DFT results

r2SCAN+D3(BJ) predicts that rhombohedral TiSeHBr (space group R3m, No. 160) has a density ρ of 5.166 g/cc, a mean nearest-neighbour distance of 2.286 angstrom, a lattice parameter along the a axis of 3.387 angstrom, a lattice constant c of 20.16 angstrom and a mean distance d_avg of the 3 nearest atoms from the Ti site of 1.956 angstrom.
HSE06 predicts that tetragonal LiBaTeF (space group P4/nmm, No. 129) has a density ρ of 4.891 g/cc, a mean nearest-neighbour distance of 2.729 angstrom, a lattice parameter along the a axis of 4.496 angstrom, a lattice constant c of 9.771 angstrom and a mean distance d_avg of the 8 nearest atoms from the Li site of 2.984 angstrom.